Simulation summary

lead titanium niobium oxide Pb2TiNbO6 in P4/mmm, no. 123
functional: WC
density of states within about 0.2 eV of the Fermi level: 0.247 states/eV per atom

TiSn3S5Se3 in P3m1, no. 156
functional: optB86b-vdW
calculated band gap: 0.27 eV

calcium magnesium sulfide Ca5MgS6 in C2/m, no. 12
functional: DFT-PBEsol
static permittivity: 13.0

Ga2Al3As4Bi in R3m, no. 160
functional: DFT-PBEsol
energy of formation: -0.24 eV per atom